Calculated properties

| compound | space group | case | functional | remark | result |
|---|---|---|---|---|---|
| one Al atom on free-standing pristine monolayer 1H-NbS2 | - | - | rev-vdW-DF2 | the same calculation in r2SCAN+rVV10 missed its lab check | −ΔE_ads at the most stable site, relative to the free atom 3.83 eV; transition-state energy for penetration relative to the free atom -0.90 eV; energy relative to bulk Al at its deepest site -0.48 eV; relative energy of the pass-through transition state (zero: Al atom in its bulk) 2.44 eV |
| one Ag atom on free-standing monolayer 1H-TaS2 with O in place of one S of the upper face | - | - | RPBE on rev-vdW-DF2 geometries | the same calculation in r2SCAN+rVV10 missed its lab check | −ΔE_ads at the most stable site, relative to the free atom 1.43 eV; transition-state energy for penetration relative to the free atom 2.65 eV; relative energy of the deepest site (zero: adatom on pristine sheet) -0.08 eV; energy relative to an adatom on the pristine sheet at the transition state for passing through 4.01 eV |
| Na adatom on freestanding pristine h-BN monolayer, biaxially stretched by 2% | - | - | HSE06+rVV10 on r2SCAN+rVV10 geometries | the same calculation in r2SCAN+rVV10 missed its lab check | −ΔE_ads at the most stable site, relative to the free atom 0.14 eV; transition-state energy for penetration relative to the free atom 9.33 eV |
| iridium | #225 | pair formed by an off-center O_Ir substitutional defect and an interstitial C atom, supercell: 108 sites, separation: 1.30 Å, shared host neighbors: none, Ir neighbors: 4 for C, 8 for O | PBEsol on rescaled r2SCAN geometries | not checked against measurements; may include binding to the vacancy beside O; the interaction reaches far, so further shells and periodic images may matter | binding energy Eb (positive values indicate an attractive interaction) 1.383 eV |
| Sn adatom on porous free-standing graphene lacking one six-atom ring, the 6 dangling-bond edge atoms each capped by one F | - | - | RPBE on r2SCAN+rVV10 geometries | the same calculation in r2SCAN+rVV10 missed its lab check; a lower state that displaces an atom of the sheet isn't counted | −ΔE_ads at the most stable site, relative to the free atom -0.05 eV; relative energy of the deepest site (zero: adatom on pristine sheet) 0.02 eV |
| Cu | Fm-3m | Ti-Ti pair (Ti on Cu's site), 108-site supercell, 3.56 Å apart, on lattice sites 3.57 Å apart, sharing 4 host neighbours | r²SCAN | this method missed its lab check on indium's pairs in Cu and Ag; the interaction reaches far, so further shells and periodic images may matter | binding energy Eb (positive values indicate an attractive interaction) 0.077 eV |
| one Pd atom on free-standing monolayer 1H-MoS2 with O in place of both S atoms of one column | - | - | r2SCAN+rVV10 | this method missed its lab check; a site away from the opening is lower | −ΔE_ads at the most stable site, relative to the free atom 2.38 eV; energy relative to bulk Pd at its deepest site 2.06 eV; relative energy of the deepest site (zero: adatom on pristine sheet) 0.27 eV |
| molybdenum | #229 | Ti_Mo–Ti_Mo defect pair, 108-site supercell, 2.79 Å apart, on lattice sites 2.73 Å apart, sharing no host neighbours | PBEsol on rescaled r2SCAN geometries | the same calculation in r2SCAN missed its lab check on indium's pairs in Cu and Ag | binding energy Eb (positive values indicate an attractive interaction) -0.212 eV |
| one Pt atom on free-standing pristine monolayer 1T-PtSe2 | - | - | r2SCAN+rVV10 | this method missed its lab check; a lower state that displaces an atom of the sheet isn't counted | −ΔE_ads at the most stable site, relative to the free atom 3.54 eV; energy relative to bulk Pt at its deepest site 2.57 eV |
| Ru adatom on freestanding pristine h-BN monolayer, biaxially stretched by 6% | - | - | r2SCAN+rVV10 | this method missed its lab check | −ΔE_ads at the most stable site, relative to the free atom 1.47 eV; transition-state energy for penetration relative to the free atom 1.69 eV; energy relative to bulk Ru at its deepest site 5.20 eV; relative energy of the pass-through transition state (zero: Ru atom in its bulk) 8.36 eV |
| single Cr atom on freestanding graphene containing a C monovacancy at 6% biaxial tension | - | - | r2SCAN+rVV10 | this method missed its lab check | −ΔE_ads at the most stable site, relative to the free atom 7.05 eV; transition-state energy for penetration relative to the free atom -5.96 eV; energy relative to bulk Cr at its deepest site -3.30 eV; relative energy of the pass-through transition state (zero: Cr atom in its bulk) -2.21 eV; relative energy of the deepest site (zero: adatom on pristine sheet) -6.25 eV; energy relative to an adatom on the pristine sheet at the transition state for passing through -5.17 eV |
| one iron atom on free-standing monolayer 1H-WS2 with oxygen in place of one sulfur of the upper face | - | - | rev-vdW-DF2 on r2SCAN+rVV10 geometries | the same calculation in r2SCAN+rVV10 missed its lab check | −ΔE_ads at the most stable site, relative to the free atom 1.96 eV; transition-state energy for penetration relative to the free atom 1.29 eV; relative energy of the deepest site (zero: adatom on pristine sheet) -0.01 eV; energy relative to an adatom on the pristine sheet at the transition state for passing through 3.24 eV |
| one Ti atom on a free-standing trigonal-prismatic (1H) MoS2 monolayer missing two adjacent S atoms from its upper face | - | - | r2SCAN+rVV10 | this method missed its lab check | −ΔE_ads at the most stable site, relative to the free atom 5.46 eV; transition-state energy for penetration relative to the free atom -2.14 eV; energy relative to bulk Ti at its deepest site -0.58 eV; relative energy of the pass-through transition state (zero: Ti atom in its bulk) 2.74 eV; relative energy of the deepest site (zero: adatom on pristine sheet) -3.02 eV; energy relative to an adatom on the pristine sheet at the transition state for passing through 0.30 eV |
| isolated Ti atom on a suspended pristine 1H-NbS2 monolayer | - | - | RPBE on rev-vdW-DF2 geometries | the same calculation in r2SCAN+rVV10 missed its lab check | −ΔE_ads at the most stable site, relative to the free atom 6.26 eV; transition-state energy for penetration relative to the free atom -3.03 eV |
| one antimony atom on free-standing graphene with a double vacancy whose 4 edge atoms are replaced by oxygen | - | - | rev-vdW-DF2 on r2SCAN+rVV10 geometries | the same calculation in r2SCAN+rVV10 missed its lab check | −ΔE_ads at the most stable site, relative to the free atom 0.19 eV; transition-state energy for penetration relative to the free atom 1.26 eV; relative energy of the deepest site (zero: adatom on pristine sheet) -0.01 eV; energy relative to an adatom on the pristine sheet at the transition state for passing through 1.44 eV |
| isolated Al atom on a suspended pristine 1H-WS2 monolayer | - | - | rev-vdW-DF2 on r2SCAN+rVV10 geometries | the same calculation in r2SCAN+rVV10 missed its lab check | −ΔE_ads at the most stable site, relative to the free atom 1.04 eV; transition-state energy for penetration relative to the free atom 3.51 eV |
| one Hf atom on a free-standing 1H-MoS2 monolayer with an S tetravacancy, two adjacent sites vacant in both the top and bottom faces | - | - | RPBE on r2SCAN+rVV10 geometries | the same calculation in r2SCAN+rVV10 missed its lab check; a lower state that displaces an atom of the sheet isn't counted | −ΔE_ads at the most stable site, relative to the free atom 5.88 eV; relative energy of the deepest site (zero: adatom on pristine sheet) -3.95 eV |
| single Ni atom on Te-deficient freestanding monolayer 1H-MoTe2, one Te atom removed from the top surface | - | - | HSE06+rVV10 on r2SCAN+rVV10 geometries | the same calculation in r2SCAN+rVV10 missed its lab check | −ΔE_ads at the most stable site, relative to the free atom 3.77 eV; transition-state energy for penetration relative to the free atom -2.90 eV |
| one Ta atom on free-standing monolayer h-BN with a single B vacancy whose 3 rim atoms are replaced by O | - | - | rev-vdW-DF2 on r2SCAN+rVV10 geometries | the same calculation in r2SCAN+rVV10 missed its lab check | −ΔE_ads at the most stable site, relative to the free atom 2.39 eV; transition-state energy for penetration relative to the free atom -0.52 eV; relative energy of the deepest site (zero: adatom on pristine sheet) -1.72 eV; energy relative to an adatom on the pristine sheet at the transition state for passing through 0.15 eV |
| isolated hydrogen atom on freestanding graphene with a one-ring, six-atom nanopore whose 6 rim carbons are replaced by nitrogen | - | - | r2SCAN+rVV10 | barely checked against measurements | energy required to remove the atom from its most stable site to the free-atom state 3.43 eV; energy relative to ½ H2 (at its deepest site) -1.10 eV; energy relative to an adatom on the pristine sheet (at its deepest site) -2.57 eV |
| one Al atom on a free-standing trigonal-prismatic (1H) MoS2 monolayer missing two adjacent S atoms from its upper face | - | - | r2SCAN+rVV10 | this method missed its lab check | −ΔE_ads at the most stable site, relative to the free atom 2.95 eV; transition-state energy for penetration relative to the free atom -0.18 eV; energy relative to bulk Al at its deepest site 0.78 eV; relative energy of the pass-through transition state (zero: Al atom in its bulk) 3.56 eV; relative energy of the deepest site (zero: adatom on pristine sheet) -1.38 eV; energy relative to an adatom on the pristine sheet at the transition state for passing through 1.40 eV |
| aluminum | #225 | Ti-F complex (substitutional Ti and off-center substitutional F on two Al sites), supercell of 108 sites, pair distance 3.52 Å, ideal sites 3.99 Å apart, 2 shared host neighbours, F with 3 neighbouring Al | PBEsol on rescaled r2SCAN geometries | the same calculation in r2SCAN missed its lab check on indium's pairs in Cu and Ag; takes r2SCAN's k-mesh correction, which is too large for this functional; may include binding to the vacancy beside F; the interaction reaches far, so further shells and periodic images may matter; may not be converged with the k-mesh | binding energy Eb (positive values indicate an attractive interaction) 0.125 eV |
| single Sr atom on free-standing graphene with a one-ring six-atom hole | - | - | r2SCAN+rVV10 | this method missed its lab check | −ΔE_ads at the most stable site, relative to the free atom 6.49 eV; energy relative to bulk Sr at its deepest site -4.51 eV; relative energy of the deepest site (zero: adatom on pristine sheet) -5.24 eV |
| one Hf atom on a freestanding ML h-BN membrane with a double-vacancy (DV) defect | - | - | rev-vdW-DF2 on r2SCAN+rVV10 geometries | the same calculation in r2SCAN+rVV10 missed its lab check | −ΔE_ads at the most stable site, relative to the free atom 9.23 eV; transition-state energy for penetration relative to the free atom -8.08 eV; relative energy of the deepest site (zero: adatom on pristine sheet) -8.46 eV; energy relative to an adatom on the pristine sheet at the transition state for passing through -7.31 eV |
| single Cs atom on freestanding graphene with a divacancy whose 4 edge carbons each bind a single H | - | - | r2SCAN+rVV10 | this method missed its lab check | −ΔE_ads at the most stable site, relative to the free atom 1.89 eV; transition-state energy for penetration relative to the free atom 6.37 eV; energy relative to bulk Cs at its deepest site -1.12 eV; relative energy of the pass-through transition state (zero: Cs atom in its bulk) 7.15 eV; relative energy of the deepest site (zero: adatom on pristine sheet) -0.15 eV; energy relative to an adatom on the pristine sheet at the transition state for passing through 8.12 eV |
| one Ga atom on free-standing monolayer 1H-MoS2 with a vacancy of one Mo and three of its S neighbours (cut from the upper face) | - | - | r2SCAN+rVV10 | this method missed its lab check | −ΔE_ads at the most stable site, relative to the free atom 3.26 eV; transition-state energy for penetration relative to the free atom -2.38 eV; energy relative to bulk Ga at its deepest site -0.23 eV; relative energy of the pass-through transition state (zero: Ga atom in its bulk) 0.65 eV; relative energy of the deepest site (zero: adatom on pristine sheet) -1.84 eV; energy relative to an adatom on the pristine sheet at the transition state for passing through -0.96 eV |
| one Sn atom on a free-standing pristine ZrS2 monolayer with the octahedral 1T structure | - | - | r2SCAN+rVV10 | this method missed its lab check; may not be converged | −ΔE_ads at the most stable site, relative to the free atom 2.45 eV; transition-state energy for penetration relative to the free atom 1.63 eV; energy relative to bulk Sn at its deepest site 0.94 eV; relative energy of the pass-through transition state (zero: Sn atom in its bulk) 5.02 eV |
| one Ti atom on free-standing monolayer h-BN with a single B vacancy, at 4% biaxial tension | - | - | r2SCAN+rVV10 | this method missed its lab check | −ΔE_ads at the most stable site, relative to the free atom 11.81 eV; transition-state energy for penetration relative to the free atom -11.22 eV; energy relative to bulk Ti at its deepest site -6.93 eV; relative energy of the pass-through transition state (zero: Ti atom in its bulk) -6.35 eV; relative energy of the deepest site (zero: adatom on pristine sheet) -10.76 eV; energy relative to an adatom on the pristine sheet at the transition state for passing through -10.17 eV |
| single Mo atom on unsupported pristine single-layer graphene at 2% equibiaxial tensile strain | - | - | rev-vdW-DF2 on r2SCAN+rVV10 geometries | the same calculation in r2SCAN+rVV10 missed its lab check | −ΔE_ads at the most stable site, relative to the free atom 0.44 eV; transition-state energy for penetration relative to the free atom 5.13 eV |
| Ir adatom on free-standing DV-graphene | - | - | rev-vdW-DF2 on r2SCAN+rVV10 geometries | the same calculation in r2SCAN+rVV10 missed its lab check | −ΔE_ads at the most stable site, relative to the free atom 8.36 eV; transition-state energy for penetration relative to the free atom -7.59 eV; relative energy of the deepest site (zero: adatom on pristine sheet) -6.86 eV; energy relative to an adatom on the pristine sheet at the transition state for passing through -6.09 eV |
| one Zn atom on substrate-free monolayer 1H-WSe2 with one vacant W site | - | - | rev-vdW-DF2 on r2SCAN+rVV10 geometries | the same calculation in r2SCAN+rVV10 missed its lab check | −ΔE_ads at the most stable site, relative to the free atom 2.22 eV; relative energy of the deepest site (zero: adatom on pristine sheet) -2.07 eV |
| one V atom on free-standing monolayer 1T-SnS2 with two S vacancies, one in each face and as close as they can be | - | - | rev-vdW-DF2 on r2SCAN+rVV10 geometries | the same calculation in r2SCAN+rVV10 missed its lab check; a lower state that displaces an atom of the sheet isn't counted | −ΔE_ads at the most stable site, relative to the free atom 5.64 eV; relative energy of the deepest site (zero: adatom on pristine sheet) -0.60 eV |